[HSE06 hybrid DFT] monoclinic hafnium oxide, tantalum interstitial, charge +2, spin 1/2, about C1 symmetry, nucleus: O with 3 Hf at 2.11 to 2.32 Å and 1 Ta at 2.19 Å, 2.19 Å from the atom with the most spin: principal ¹⁷O hyperfine value (smallest in size) = -0.06 MHz, principal ¹⁷O hyperfine value (middle in size) = 1.40 MHz, principal ¹⁷O hyperfine value (largest in size) = -8.21 MHz, core-polarization part of the isotropic ¹⁷O hyperfine coupling = 1.31 MHz
[HSE06 hybrid DFT] alpha-quartz silica (P3_221, #154), complex of a germanium-for-silicon substitution and a vacancy on the oxygen sublattice, charge -1, spin 1/2, about C1 symmetry, nucleus: O with 1 Si at 1.57 Å and 1 Ge at 1.87 Å, 1.87 Å from the atom with the most spin (remark: a lower, rearranged state exists): principal ¹⁷O hyperfine value (smallest in size) = -135 MHz, principal ¹⁷O hyperfine value (middle in size) = -135 MHz, principal ¹⁷O hyperfine value (largest in size) = -175 MHz, core-polarization part of the isotropic ¹⁷O hyperfine coupling = 8.70 MHz
[HSE06 hybrid DFT] θ-Al2O3 (C2/m), N on O's site, charge +2, spin 1/2, on the O site with 3 Al at a mean 1.83 Å, about C1 symmetry, nucleus: O with 4 Al at 1.81 to 2.10 Å, 3.01 Å from the atom with the most spin: principal ¹⁷O hyperfine value (smallest in size) = -1.28 MHz, principal ¹⁷O hyperfine value (middle in size) = -1.33 MHz, principal ¹⁷O hyperfine value (largest in size) = -7.72 MHz, core-polarization part of the isotropic ¹⁷O hyperfine coupling = 1.51 MHz
[HSE06 hybrid DFT] ordered Hf0.5Zr0.5O2 (Pc, #7), copper-for-hafnium substitution, polar orthorhombic phase, Hf and Zr in alternate (001) planes, charge -2, spin 1/2, about C1 symmetry, nucleus: O with 2 Zr at 1.95 to 2.05 Å and 1 Cu at 2.21 Å, 2.21 Å from the atom with the most spin: principal ¹⁷O hyperfine value (smallest in size) = 0.89 MHz, principal ¹⁷O hyperfine value (middle in size) = 2.81 MHz, principal ¹⁷O hyperfine value (largest in size) = 2.88 MHz, core-polarization part of the isotropic ¹⁷O hyperfine coupling = -0.12 MHz
[HSE06 hybrid DFT] monoclinic zirconia (P2_1/c, #14), complex of a fluorine-for-oxygen substitution and a hydrogen interstitial, charge +1, spin 1/2, on the O site with 3 Zr at a mean 2.09 Å, about C1 symmetry, nucleus: O with 4 Zr at 2.11 to 2.31 Å, 2.11 Å from the atom with the most spin (remark: this charge is never the stable one): principal ¹⁷O hyperfine value (smallest in size) = 6.32 MHz, principal ¹⁷O hyperfine value (middle in size) = 8.58 MHz, principal ¹⁷O hyperfine value (largest in size) = -14.9 MHz, core-polarization part of the isotropic ¹⁷O hyperfine coupling = 3.96 MHz
[HSE06 hybrid DFT] hafnium silicate (I4_1/amd, #141), hydrogen interstitial, charge 0, spin 1/2, about C2 symmetry, nucleus: O with 1 Si at 1.63 Å and 2 Hf at 2.12 to 2.26 Å, 2.49 Å from the atom with the most spin, mean of 2 alike (remark: this charge is never the stable one): principal ¹⁷O hyperfine value (smallest in size) = -3.06 MHz, principal ¹⁷O hyperfine value (middle in size) = -3.17 MHz, principal ¹⁷O hyperfine value (largest in size) = -11.3 MHz, core-polarization part of the isotropic ¹⁷O hyperfine coupling = 1.87 MHz
[HSE06 hybrid DFT] anatase titanium dioxide, iron-for-titanium substitution, charge +2, spin 2, about Cs symmetry, nucleus: O with 1 Fe at 1.83 Å and 2 Ti at 2.04 to 2.06 Å, 1.83 Å from the atom with the most spin, mean of 2 alike (remark: a lower, rearranged state exists): principal ¹⁷O hyperfine value (smallest in size) = 3.83 MHz, principal ¹⁷O hyperfine value (middle in size) = -6.56 MHz, principal ¹⁷O hyperfine value (largest in size) = -20.8 MHz, core-polarization part of the isotropic ¹⁷O hyperfine coupling = 4.65 MHz
[HSE06 hybrid DFT] hexagonal lanthanum oxide, complex of a vacancy on the oxygen sublattice and a hydrogen interstitial, charge -2, spin 3/2, on the O site with 4 La at a mean 2.39 Å, about C3v symmetry, nucleus: O with 4 La at 2.34 to 2.44 Å, 4.62 Å from the atom with the most spin, mean of 3 alike (remark: the ground state is unsure): principal ¹⁷O hyperfine value (smallest in size) = -0.07 MHz, principal ¹⁷O hyperfine value (middle in size) = 0.11 MHz, principal ¹⁷O hyperfine value (largest in size) = -1.74 MHz, core-polarization part of the isotropic ¹⁷O hyperfine coupling = 0.46 MHz
[HSE06 hybrid DFT] InGaZnO4 (P2/m), vacancy of Zn next to a vacancy of Zn, Ga and Zn ordered in rows, charge -1, spin 1/2, about C1 symmetry, nucleus: O with 1 O at 1.31 Å and 1 Ga at 2.00 Å, 1.31 Å from the atom with the most spin: principal ¹⁷O hyperfine value (smallest in size) = 35.2 MHz, principal ¹⁷O hyperfine value (middle in size) = 40.8 MHz, principal ¹⁷O hyperfine value (largest in size) = -208 MHz, core-polarization part of the isotropic ¹⁷O hyperfine coupling = 68.1 MHz
[HSE06 hybrid DFT] wurtzite zinc oxide (P6_3mc, #186), silver-for-zinc substitution, charge 0, spin 1/2, about C3v symmetry, nucleus: O with 4 Zn at 1.98 to 2.00 Å, 3.17 Å from the atom with the most spin: principal ¹⁷O hyperfine value (smallest in size) = -3.42 MHz, principal ¹⁷O hyperfine value (middle in size) = -3.42 MHz, principal ¹⁷O hyperfine value (largest in size) = -6.26 MHz, core-polarization part of the isotropic ¹⁷O hyperfine coupling = 0.52 MHz
[HSE06 hybrid DFT] alpha-quartz GeO2 (P3121), F on O's site, charge 0, spin 1/2, about C1 symmetry, nucleus: O with 2 Ge at 1.74 to 1.78 Å, 1.78 Å from the atom with the most spin (remark: this charge is never the stable one): principal ¹⁷O hyperfine value (smallest in size) = -38.2 MHz, principal ¹⁷O hyperfine value (middle in size) = -39.6 MHz, principal ¹⁷O hyperfine value (largest in size) = -97.9 MHz, core-polarization part of the isotropic ¹⁷O hyperfine coupling = 15.6 MHz